DFT results

We ran r2SCAN + one-dimensional multiphonon theory with HSE06 coupling on Ir on In's site in bixbyite In2O3 (Ia-3) (on the In site with 6 O neighbours at a mean 2.18 Å, net spin 1 μB at charge +1 and 0 μB at charge 0) (remark: the carrier changes its orbital on the way; the host also self-traps holes; from an extrapolated curve; other routes probably dominate; such values missed their lab check badly, and real capture can be far faster) and found that its direct nonradiative multiphonon hole capture cross section at room temperature, initial charge state 0 is 1.6e-19 cm².
We ran r2SCAN + one-dimensional multiphonon theory with HSE06 coupling on a missing gallium atom adjacent to silicon substituting for gallium in IGZO (P2/m, no. 10) (ordered cation arrangement, net magnetization 1 μB (q = +1), 0 μB (q = 0)) (remark: one charge is never the lowest (negative U); the spin is unsure; other routes probably dominate; such values missed their lab check badly, and real capture can be far faster) and found that its σ_n (direct multiphonon, 300 K, q = +1) is 1.1e-16 cm².
When Bi on Si's site next to C on Si's site in diamond cubic Si (Fd-3m) (net spin 0 μB at charge +1 and 1 μB at charge 0) is calculated with r2SCAN + one-dimensional multiphonon theory with HSE06 coupling (remark: from an extrapolated curve; near or past the s-wave limit, so it only shows fast capture; such values missed their lab check badly, and real capture can be far faster), the σ_n (direct multiphonon, 300 K, q = +1) is 1.1e-13 cm².
We ran HISS + one-dimensional multiphonon theory with HSE06 coupling on hydrogen at an interstitial site adjacent to a missing silicon atom in 4H-silicon carbide (at the k site of Si, total magnetic moment 1 μ_B for q = -2 and 0 μ_B for q = -3) (remark: such values missed their lab check badly, and real capture can be far faster) and found that its σ_n (direct multiphonon, 300 K, q = -2) is 1.3e-19 cm².
We ran HSE06 + one-dimensional multiphonon theory on molybdenum substituting for aluminum in alpha-alumina (spin magnetic moments of 0 and 1 μB in charge states -3 and -4, respectively, metastable in charge state -3) (remark: a lower electronic state was found; an unsure charge correction; the repulsion is overstated; depends on where the coupling is taken; such values missed their lab check badly, and real capture can be far faster) and found that its σ_n (direct multiphonon, 300 K, q = -3) is 1.1e-21 cm², its σ_n (direct multiphonon, 150 K, q = -3) is 2.7e-23 cm², its σ_n (direct multiphonon, 450 K, q = -3) is 6.9e-21 cm², its electron capture coefficient C_n at room temperature by direct multiphonon capture, initial charge state -3 is 2e-14 cm³/s and its E_a of the electron capture cross section around 300 K, defect initially in charge state -3 is 0.12 eV.